{"formula": "aqueous conversion of [Pb(C6H4N3)(H2O)5]⁺ (roughly pentagonal pyramidal, singlet, ligand bound by 1 ring N) to [Pb(C6H4N3)(H2O)3]⁺ (seesaw, singlet, ligand bound by 1 ring N)", "case": "balanced by liquid water; ligand, in any protonation state: benzotriazole", "xc": "PBE0-D3(BJ)/SMD//B3LYP-D4 with no outer waters", "remark": "not checked against measurements", "ΔG° at 25 °C [kJ mol⁻¹]": -17.2}
{"formula": "dried a-SiO2 with strained, exposed Si sites and 1.4 free OH/nm²", "case": "reaction SiH3Me → SiH2Me* + H* (opening one of the surface's Si-O bonds; SiH3Me = methylsilane), 1.45 nm² cell", "xc": "r2SCAN+rVV10", "remark": "this method missed its lab check on barriers; one patch of a glass that a learned potential made; the slab has a lower form", "reaction barrier from the adsorbed state [eV]": 0.23, "apparent activation energy relative to the separated reactants [eV]": -0.18}
{"formula": "pristine (110) facet of W", "case": "ordered monolayer of the thiol C11H24OS (R-SH → RS* + ½ H2, R = 11-hydroxyundecyl), 4.04 molecules per nm², 2 per cell", "xc": "rev-vdW-DF2", "number of gauche defects in the tails [per cell]": 0, "average number of molecule–surface bonds [per molecule]": 3, "mean bond length between adsorbate S and surface W [Å]": 2.48}
{"formula": "titanium mononitride", "sg": "#225", "case": "titanium-site tungsten (W_Ti), rich limits set by the pure elements or spontaneous vacancies, ignoring other compounds", "xc": "optB86b-vdW on r2SCAN geometries", "remark": "not checked against measurements", "E_sol(W), Ti-rich, μ_W = E_bulk(W) [eV]": 2.52, "E_sol(W), N-rich, μ_W = E_bulk(W) [eV]": 0.00}
{"formula": "4H-carborundum", "case": "interstitial fluorine (F_i), 4H polytype, charge +1", "xc": "r²SCAN", "remark": "such values missed their lab check; the frozen core may make Si's shifts 10 to 20% too large", "initial-state Si 2p core-level binding energy shift relative to the pristine crystal for an atom 3.2 Å from the defect center [eV]": 0.45}
{"formula": "a free-standing (101) film of 6 cation layers cut from tetragonal (P42/nmc) ZrO2", "case": "indexed on a 3.6 × 3.6 × 5.2 Å cell, bare, doped with 2 La for Zr and 1 O vacancy per 45 Å² cell, dopants in the second cation layer", "xc": "r2SCAN+rVV10", "remark": "not checked against measurements; the doped film is only metastable; the k-mesh can miss a band edge", "ionization energy of the surface near the dopants [eV]": 5.91, "ionisation energy of the far face [eV]": 7.15, "electron affinity χ on the dopant side [eV]": 2.18, "electron affinity χ on the far side of the film [eV]": 3.42, "calculated VBM–CBM gap (counting any surface states) [eV]": 3.73}
{"formula": "RhCl(PF3)⁺ + PF3 + 2e⁻ channel in electron ionization of gas-phase RhCl(PF3)2", "xc": "r2SCAN-D4//ωB97X-D3(BJ)", "remark": "not checked against measurements", "thermochemical threshold Eth(0 K) [eV]": 10.90}
{"formula": "SiCl3N(C(CH3)(NCH3))(CH3)/Si-terminated NiSi2(111)", "xc": "optB88-vdW//rev-vdW-DF2", "remark": "the same calculation in rev-vdW-DF2 missed its lab check; a lower, chelated state may have been missed", "adsorption energy (negative values indicate binding) [eV]": -0.74, "ΔE_form against gas-phase CH4, NH3, SiH4, HCl and H2 [eV]": 0.56}
{"formula": "amorphous multicomponent oxide with In, Ga and Zn cations in a mole ratio of 1:1:4", "case": "Zn atom (neighbours O at 1.94, 1.98 and 2.00 Å; nearest metal Ga at 2.80 Å; 1.84 Å from the defect) at an O vacancy (charge +1; the missing O was bonded to 1 Ga and 2 Zn; nearest metals Zn at 1.8 Å, Ga at 1.9 Å, Zn at 2.3 Å, Zn at 3.5 Å and Zn at 3.6 Å)", "xc": "HSE06 on r2SCAN geometries", "remark": "a learned potential made the glass; this form is never the stable one in HSE06", "site-projected s spin magnetisation (PAW sphere) [electrons]": 0.042, "α minus β p-electron population in the atom's PAW sphere [electrons]": 0.045, "d contribution to the atomic spin moment inside the PAW sphere [electrons]": 0.005}
{"formula": "amorphous In2O3", "case": "O atom (bonded to 3 In; 3.35 Å from the defect) at an O vacancy (charge +2; the missing O was bonded to 3 In; nearest metals In at 2.2 Å, In at 2.6 Å, In at 2.7 Å, In at 3.4 Å and In at 3.7 Å)", "xc": "HSE06 on r2SCAN geometries", "remark": "such values missed their lab check; a learned potential made the glass; includes a lasting rearrangement of the glass", "C_Q (e²qQ/h) of ¹⁷O [MHz]": 5.04}
{"formula": "two-atom system of uncharged N and Hg in free space", "case": "lowest electronic state found", "xc": "scalar-relativistic r2SCAN", "energy of the highest occupied orbital at an internuclear distance of 1.8 Å [eV]": -5.17, "energy of the highest occupied orbital at an internuclear distance of 2 Å [eV]": -5.60, "energy of the highest occupied orbital at an internuclear distance of 2.2 Å [eV]": -5.97, "energy of the highest occupied orbital at an internuclear distance of 2.4 Å [eV]": -6.30}
{"formula": "adsorbed WCl6 on the hydroxylated (-111) surface of monoclinic ZrO2, with 4.5 bridging OH groups per nm²", "case": "coverage 0.75 per nm², reacted: split into WCl5 (on O and Zr) and Cl (on Zr), 1 W-Cl bond opened", "xc": "RPBE-D3//r2SCAN+rVV10", "remark": "not checked against measurements; other products may be lower", "reactive adsorption energy from the gas (negative if exothermic) [eV]": -3.14}